Calculated properties

1. the aqueous equilibrium [Co(H2O)6]²⁺ + CH2N5⁻ ⇌ [Co(CH2N5)(H2O)5]⁺ + H2O, ligand, in any protonation state: 5-aminotetrazolate: PBE0-D3(BJ)/SMD//B3LYP-D4 with no outer waters (remark: the same calculation in ωB97M-V/SMD missed its lab check; the method's mean absolute error on like measurements is 8.8 log units) log10 of the binding constant at 25 °C 6.2
2. the aqueous equilibrium [Pt(NH3)2(H2O)2]²⁺ + NH3 ⇌ [Pt(NH3)3(H2O)]²⁺ + H2O: ωB97M-V/SMD//B3LYP-D4 with 12 explicit outer waters plus a DLPNO-CCSD(T) correction found without them (remark: the same calculation in ωB97M-V/SMD missed its lab check; the method's mean absolute error on like measurements is 2.3 log units) log10 of the binding constant at 25 °C 10.1
3. conversion of aqueous [Mg(H2O)6]²⁺ to [Mg(C2H3O2)(H2O)5]⁺ by uptake of C2H3O2⁻ and loss of H2O, ligand, in any protonation state: acetate: r2SCAN-D4/SMD//B3LYP-D4 with no outer waters (remark: the same calculation in ωB97M-V/SMD missed its lab check; the method's mean absolute error on like measurements is 8.8 log units) log10 of the binding constant at 25 °C 6.8
4. [Bi(H2O)8]³⁺(aq) + C2H3N3(aq) ⇌ [Bi(C2H3N3)(H2O)7]³⁺(aq) + H2O, ligand, in any protonation state: 1,2,4-triazole: PBE0-D3(BJ)/SMD//B3LYP-D4 with no outer waters (remark: the same calculation in ωB97M-V/SMD missed its lab check; the method's mean absolute error on like measurements is 8.8 log units) log10 of the binding constant at 25 °C 0.4
5. aqueous-phase ligand substitution step [Ni(NH2OH)2(H2O)4]²⁺ + NH2OH ⇄ [Ni(NH2OH)3(H2O)3]²⁺ + H2O, ligand, in any protonation state: hydroxylamine: ωB97M-V/SMD//B3LYP-D4 with 12 explicit outer waters (remark: this method missed its lab check; the method's mean absolute error on like measurements is 1.8 log units) log10 of the binding constant at 25 °C 3.5, standard Gibbs energy of reaction at 25 °C -20.1 kJ/mol
6. ligand substitution in water ([In(C2O4)(H2O)4]⁺ + C2O4²⁻ ⇄ [In(C2O4)2(H2O)2]⁻ + 2 H2O), ligand, in any protonation state: oxalate: LC-ωPBE-D3(BJ)/SMD//B3LYP-D4 with no outer waters (remark: the same calculation in ωB97M-V/SMD missed its lab check; the method's mean absolute error on like measurements is 8.8 log units) log10 of the binding constant at 25 °C 17.7
7. anation of aqueous [Co(H2O)6]²⁺ by F⁻ yielding [CoF(H2O)5]⁺ + H2O: PBE0-D3(BJ)/SMD//B3LYP-D4 with no outer waters (remark: the same calculation in ωB97M-V/SMD missed its lab check; the method's mean absolute error on like measurements is 8.8 log units) log10 of the binding constant at 25 °C 13.4
8. the aqueous equilibrium [In(H2O)6]³⁺ + CHN4⁻ ⇌ [In(CHN4)(H2O)5]²⁺ + H2O, ligand, in any protonation state: tetrazolate: ωB97M-V/SMD//B3LYP-D4 with 12 explicit outer waters (remark: this method missed its lab check; the method's mean absolute error on like measurements is 1.8 log units) log10 of the binding constant at 25 °C 5.4, standard Gibbs energy of reaction at 25 °C -30.9 kJ/mol
9. complexation reaction [Au(H2O)4]³⁺ + C2O4²⁻ = [Au(C2O4)(H2O)2]⁺ + 2 H2O in water, ligand, in any protonation state: oxalate: ωB97M-V/SMD//B3LYP-D4 with no outer waters (remark: this method missed its lab check; the method's mean absolute error on like measurements is 8.1 log units) log10 of the binding constant at 25 °C 40.2, standard Gibbs energy of reaction at 25 °C -229.4 kJ/mol
10. [Fe(H2O)6]³⁺(aq) + NH3(aq) ⇌ [Fe(NH3)(H2O)5]³⁺(aq) + H2O: PBE0-D3(BJ)/SMD//B3LYP-D4 with 12 explicit outer waters (remark: the same calculation in ωB97M-V/SMD missed its lab check; the method's mean absolute error on like measurements is 2.2 log units) log10 of the binding constant at 25 °C 4.1
11. aqueous-phase ligand substitution step [Pt(H2O)4]²⁺ + C6H5N3 ⇄ [Pt(C6H5N3)(H2O)3]²⁺ + H2O, ligand, in any protonation state: benzotriazole: r2SCAN-D4/SMD//B3LYP-D4 with no outer waters (remark: the same calculation in ωB97M-V/SMD missed its lab check; the method's mean absolute error on like measurements is 8.8 log units) log10 of the binding constant at 25 °C 12.5
12. ligand substitution in water ([Cu(H2O)4]⁺ + C3H5NO2S²⁻ ⇄ [Cu(C3H5NO2S)(H2O)]⁻ + 3 H2O), ligand, in any protonation state: L-cysteinate: DLPNO-CCSD(T)/CBS//B3LYP-D4 plus ωB97M-V/SMD solvation with no outer waters (remark: the same calculation in ωB97M-V/SMD missed its lab check; the method's mean absolute error on like measurements is 9.5 log units) log10 of the binding constant at 25 °C 26.5